- ferromagnetic Ni(100) with one Ni atom at a depth of 1.7 Å replaced by Cu: rev-vdW-DF2 height of the copper atom over the uppermost atoms of the pristine surface -1.68 angstrom, Cu offset from the lattice site 0.01 angstrom, shortest Cu–Ni distance 2.46 angstrom, atoms-in-molecules (AIM) charge of copper 0.05 e, change in the slab's magnetic moment -0.9 μB, max. host atom displacement 0.04 angstrom
- Cu in place of one Pd atom in the top plane of the Pd(111) surface: rev-vdW-DF2 height of the copper atom over the uppermost atoms of the pristine surface -0.09 angstrom, Cu offset from the lattice site 0.09 angstrom, shortest Cu–Pd distance 2.67 angstrom, atoms-in-molecules (AIM) charge of copper 0.23 e, max. host atom displacement 0.04 angstrom
- single Cu_Si defect 2.7 Å beneath the Si-terminated IrSi(011) surface, indexed with b < a < c: rev-vdW-DF2 height of the copper atom over the uppermost atoms of the pristine surface -2.59 angstrom, Cu offset from the lattice site 0.11 angstrom, shortest Cu–Ir distance 2.50 angstrom, shortest Cu–Si distance 2.73 angstrom, atoms-in-molecules (AIM) charge of copper 0.23 e, max. host atom displacement 0.20 angstrom